DFT results

Within r2SCAN+rVV10 with HSE06 band edges, InGaP2(001) [zincblende (100)] covered by Ni3Sn4(001) (remark: this method failed a lab check: a barrier's change between two metals on one substrate) is found to have an electron barrier of 0.974 eV and a hole barrier of 0.807 eV.
Within r2SCAN+rVV10 with HSE06 band edges, R-3m PdCoO2(01-15) on P4mm BaTiO3(100), fit 2 (remark: this method failed a lab check: a barrier's change between two metals on one substrate) is found to have an electron barrier of 1.17 eV and a hole barrier of 2.11 eV.